Crystal & Case & Functional & Remark & Quadrupole coupling C_Q of ¹⁷O [MHz] \\
\hline
a-InGaZnO$_4$ cooled at a rate of 3 × 10¹² K/s & O atom (bonded to 1 Ga and 2 Zn; 2.53 Å from the defect) at an O vacancy (charge +2; the missing O was bonded to 1 In and 2 Ga; nearest metals Ga at 2.4 Å, Zn at 2.7 Å, Ga at 2.7 Å, In at 2.8 Å and Zn at 2.8 Å) & LAK on r²SCAN geometries & such values missed their lab check; a learned potential made the glass & 4.27 \\